[LDA on r²SCAN+rVV10 geometries] slab model of the tetragonal ZrO2 (100) surface (P42/nmc, free-standing, 8 cation layers), O exchanged for NH on both surfaces at 1 per 37 Å² each, indexed to lattice parameters 3.6, 3.6 and 5.2 Å (remark: not checked against measurements): energy of the crystal that it was cut from relative to the bulk monoclinic (P21/c) phase = 54.7 meV per cation
[r²SCAN+rVV10] freestanding polar orthorhombic (Pmn2_1) HfO2 (101) slab with 5 cation layers, surfaces labeled by the direction of P in the as-cut film, nothing adsorbed, axes of the 3.4 × 5.1 × 3.8 Å cell (remark: not checked against measurements): energy of the crystal that it was cut from relative to the bulk monoclinic (P21/c) phase = 109.9 meV per cation
[PBEsol on r²SCAN+rVV10 geometries] free-standing (011) slab of polar orthorhombic (Pca21) Hf0.5Zr0.5O2 with 8 cation layers, polar axis along c, alternating Hf and Zr planes, 2 H2O adsorbed per 37 Å² surface cell on each side (remark: not checked against measurements): energy of the crystal that it was cut from relative to the bulk monoclinic (P21/c) phase = 55.2 meV per cation